Computed values

Crystal & Space group & Case & Theory & Result \\
\hline
Sr2IrCoSi2 & P-4m2, #115 & iridium-site ruthenium, substituted fraction x = 1/4 & PBEsol & substitution energy 0.58 eV \\
Sn2Pt3SSe9 & P3m1 & neutral Se vacancy (site 3 of 9), 45-atom cell, from the pure elements & r2SCAN+D3(BJ) & formation energy 2.25 eV \\